When SiH3F* → SiH2F* + H* on the Si-terminated NiSi2(111) surface is calculated with rev-vdW-DF2 (remark: this method missed its lab check), the activation barrier relative to the adsorbed reactant is 0.73 eV and the apparent activation barrier, referenced to the gas-phase reactant is 0.48 eV.
We ran ωB97M-V//ωB97X-D3(BJ) on the electron-induced dipolar dissociation of gaseous RuOF4 into RuF4⁻ and O⁺ (remark: not checked against measurements) and found that its 0 K thermochemical limit for the reaction is 12.42 eV.